Q: What does r²SCAN+U give for the sodium lithium uranium chloride NaLi2UCl6 in R3?
A: The net magnetic moment μ is 0.30 μ_B/atom.

Q: What does r²SCAN+rVV10 give for Tl2PdBrCl3 in Amm2?
A: The B/G is 2.09, the longitudinal speed of sound is 2.40 km s⁻¹, the shear-wave speed c_s is 1.30 km s⁻¹, the mean sound speed is 1.45 km s⁻¹, the Debye temperature T_D is 138 K and the minimum lattice thermal conductivity is 0.29 W/(m K).

Q: What does DFT (r2SCAN) give for Y2Ge2O7 in P43212?
A: The principal component of the electric field gradient at the yttrium site is 6.75 ×10²¹ V/m², the Y quadrupolar asymmetry parameter η_Q is 0.91, the principal component of the electric field gradient at the germanium site is -8.22 ×10²¹ V/m², the Ge quadrupolar asymmetry parameter η_Q is 0.53, the abs(C_Q) for Ge is 38.9 MHz and the max. NQR freq. (Ge) is 6.34 MHz.

Q: What does DFT (r2SCAN) give for Mg5Ag6 intermetallic in Immm?
A: The imaginary dielectric function ε_2 (interband only) at 0.5 eV is 109, the imaginary dielectric function ε_2 (interband only) at 0.75 eV is 68, the imaginary dielectric function ε_2 (interband only) at 1 eV is 35, the imaginary dielectric function ε_2 (interband only) at 1.25 eV is 24, the imaginary dielectric function ε_2 (interband only) at 1.5 eV is 18 and the imaginary dielectric function ε_2 (interband only) at 2 eV is 11.

Q: What does r²SCAN+rVV10 give for C18H16BNO4 in Cc?
A: The cell volume per atom is 9.3 Å^3/atom.

Q: What does r²SCAN+U give for nickel metaborate (NiB2O4) in I-42d?
A: The average QTAIM atomic volume of Ni is 12.0 Å^3, the average QTAIM atomic volume of B is 1.1 Å^3 and the average QTAIM atomic volume of O is 12.1 Å^3.

Task: estimate the DFT (r2SCAN) result for Cu6ZnGa2 in C2/m.
Answer: imaginary dielectric function ε_2 (interband only) at 3 eV 10 and imaginary dielectric function ε_2 (interband only) at 5 eV 7.1

Q: What does hybrid DFT (HSE06) give for Bi3SeCl7 in P3m1?
A: The calculated band-gap energy is 3.22 eV.

Q: What does DFT (r2SCAN) give for NiRu2Ir9 in P4/mmm?
A: The density of states at the Fermi energy is 0.85 per eV per atom.

Task: estimate the DFT (r2SCAN) result for La2HfPd9 intermetallic in P4/mmm.
Answer: imaginary dielectric function ε_2 (interband only) at 3 eV 20 and imaginary dielectric function ε_2 (interband only) at 5 eV 12

Q: What does DFT (r2SCAN) give for the silver manganese selenide AgMnSe2 in P-3m1?
A: The J_s is 0.57 T and the DOS spin polarization at E_F is 100 %.

Task: estimate the r²SCAN+rVV10 result for CsLi2NbS4 in I-42m.
Answer: calculated minimum direct energy gap 2.42 eV

Task: estimate the DFT (r2SCAN) result for Ca6(Te2O6)(TeO3)2Br4 in C2/m.
Answer: shortest Te–O bond length 1.84 angstrom, shortest Ca–O bond length 2.23 angstrom and shortest Ca–Br bond length 3.13 angstrom

Task: estimate the DFT (r2SCAN) result for MgZr2Al intermetallic in P4/mmm.
Answer: imaginary dielectric function ε_2 (interband only) at 3 eV 13 and imaginary dielectric function ε_2 (interband only) at 5 eV 6.0

Q: What does hybrid DFT (HSE06) give for iodine heptafluoride (IF7) in Aea2?
A: The calculated band-gap energy is 4.24 eV.

Task: estimate the DFT (r2SCAN) result for ZrMoP in P-62m.
Answer: 4d orbital population per Zr atom (occupied states) 3.1, centre of gravity of the occupied Zr 4d states with respect to the Fermi energy -2.63 eV, 4d orbital population per Mo atom (occupied states) 5.5, centre of gravity of the occupied Mo 4d states with respect to the Fermi energy -2.15 eV, 3p orbital population per P atom (occupied states) 3.6 and centre of gravity of the occupied P 3p states with respect to the Fermi energy -4.53 eV

Task: estimate the hybrid DFT (HSE06) result for the potassium sodium copper bromide KNaCuBr3 in P21/m.
Answer: calculated band-gap energy 3.69 eV

Q: What does DFT (r2SCAN) give for BaIr2GaAs in I4mm?
A: The 4p orbital population per Ga atom (occupied states) is 2.4, the centre of gravity of the occupied Ga 4p states with respect to the Fermi energy is -3.17 eV, the 4s orbital population per As atom (occupied states) is 1.7, the centre of gravity of the occupied As 4s states with respect to the Fermi energy is -12.09 eV, the 4p orbital population per As atom (occupied states) is 3.7 and the centre of gravity of the occupied As 4p states with respect to the Fermi energy is -4.63 eV.

Q: What does DFT (r2SCAN) give for Nb6VSn intermetallic in Cmmm?
A: The imaginary dielectric function ε_2 (interband only) at 0.5 eV is 111, the imaginary dielectric function ε_2 (interband only) at 0.75 eV is 71, the imaginary dielectric function ε_2 (interband only) at 1 eV is 53, the imaginary dielectric function ε_2 (interband only) at 1.25 eV is 49, the imaginary dielectric function ε_2 (interband only) at 1.5 eV is 36 and the imaginary dielectric function ε_2 (interband only) at 2 eV is 27.

Task: estimate the r²SCAN+U result for the cesium cerium indium chloride Cs2CeInCl6 in Pmmn.
Answer: magnetic moment at the Ce site 0.99 Bohr magnetons

Q: What does hybrid DFT (HSE06) give for BaAl2Si2 in I4/mmm?
A: The calculated band-gap energy is 0.00 eV.

Task: estimate the DFT (r2SCAN) result for SrRuPF in P4/nmm.
Answer: mean Bader effective charge Q_B of Sr 1.60 e, mean Bader effective charge Q_B of Ru -0.14 e, mean Bader effective charge Q_B of P -0.60 e and mean Bader effective charge Q_B of F -0.87 e

Q: What does DFT (r2SCAN) give for SnAs2O4 in P21/c?
A: The shear modulus μ is 15.5 GPa, the E is 35.6 GPa, the Poisson's coefficient ν is 0.15, the ρ is 4.66 g/cm3, the B is 16.6 GPa and the universal elastic anisotropy (A_U) is 0.62.

Q: What does DFT (r2SCAN) give for VNiB in Cmcm?
A: The real part of the dielectric constant at a wavelength of 633 nm is 2.3 and the imaginary relative permittivity (2nk) at 633 nm is 25.

Task: estimate the DFT (r2SCAN) result for Tl2Cr2TeS6 in C2/m.
Answer: m_e* (3° from [10−1]) 0.43 mₑ, m_e* (15° from [101]) 0.76 mₑ and electron effective mass m_e* along the b direction 0.93 mₑ

Q: What does DFT (r2SCAN) give for the 193Ir Mössbauer spectrum of FeRh3Ir4 in C2/m?
A: The mean isomer shift δ with respect to metallic iridium is 0.45 mm/s.

Q: What does r²SCAN+rVV10 give for Rb2CuSbCl6 in Fm-3m?
A: The average QTAIM atomic volume of Rb is 28.7 Å^3, the average QTAIM atomic volume of Cu is 11.4 Å^3, the average QTAIM atomic volume of Sb is 18.4 Å^3 and the average QTAIM atomic volume of Cl is 29.9 Å^3.

Q: What does DFT (r2SCAN) give for La5Rh2Au5 intermetallic in C2/m?
A: The cell volume per atom is 25.4 Å^3/atom.

Task: estimate the DFT (r2SCAN) result for the titanium indium germanide Ti12In3Ge in Pmmm.
Answer: nearest-neighbour spacing d(Ti–Ti) 2.52 angstrom, shortest Ti–Ge bond length 2.81 angstrom and shortest Ti–In bond length 2.90 angstrom

Q: What does r²SCAN with spin–orbit coupling give for K3AgMgCl6 in R-3m?
A: The E_g (r2SCAN+SOC) is 3.91 eV.

Task: estimate the DFT (r2SCAN) result for CaNbRu intermetallic in P4/nmm.
Answer: PDOS(E_F) of calcium 3d orbitals per eV per atom of Ca 0.41, PDOS(E_F) of niobium 4d orbitals per eV per atom of Nb 0.97 and PDOS(E_F) of ruthenium 4d orbitals per eV per atom of Ru 0.47

Task: estimate the DFT (r2SCAN) result for the scandium hafnium antimonide ScHf2Sb in Cmcm.
Answer: plasma energy 2.66 eV, root-mean-square Fermi velocity 2.89 ×10⁵ m/s, product of electrical resistivity ρ and carrier mean free path λ 21.3 ×10⁻¹⁶ Ω m², minimum plasma energy ħω_p 2.10 eV, largest principal value of ω_p 3.17 eV and electrical resistivity times electron mean free path (ρ·λ) for transport along the best axis 15.3 ×10⁻¹⁶ Ω m²